Calculated properties

Q: What does DFT-r2SCAN give for interstitial hydrogen near the interface of a HfO2/SiO2 stack on Si0.75Ge0.25(001) strained to the Si lattice (6.6 Å into the Si0.75Ge0.25 from interface 4, the lower (001) face of Si0.75Ge0.25 against SiO2, bonded to 2 Si at charge +1, bonded to 1 Si at charge -1) (remark: one site in one model; the same calculation in HSE06 missed its lab check)?
A: The ε(+1/-1) − E_VBM, Si0.75Ge0.25 is 0.29 eV.

Q: What does TASK give for V_Si near the SiO2/Si0.75Ge0.25(001) interface (Si0.75Ge0.25 pseudomorphic to Si) (0.6 Å into the Si0.75Ge0.25 from interface 2, at a site bonded to 2 O + 2 Si) (remark: one site in one model; one charge is only metastable; includes a wider rearrangement of the stack; not converged with the cell's size; the same calculation in HSE06 missed its lab check)?
A: The ε(+1/0) − E_VBM, Si0.75Ge0.25 is -0.28 eV, the ε(0/-1) − E_VBM, Si0.75Ge0.25 is 1.28 eV and the ε(0/-2) − E_VBM, Si0.75Ge0.25 is 0.94 eV.

Q: What does HISS give for a missing germanium atom near the interface of pseudomorphic Si0.75Ge0.25 on Si(001) (3.4 Å into the Si0.75Ge0.25 from interface 1, at a site bonded to 2 Ge + 2 Si) (remark: one site in one model; includes a wider rearrangement of the stack; the same calculation in HSE06 missed its lab check)?
A: The ε(0/-1) − E_VBM, Si0.75Ge0.25 is 0.66 eV and the ε(-1/-2) − E_VBM, Si0.75Ge0.25 is 0.95 eV.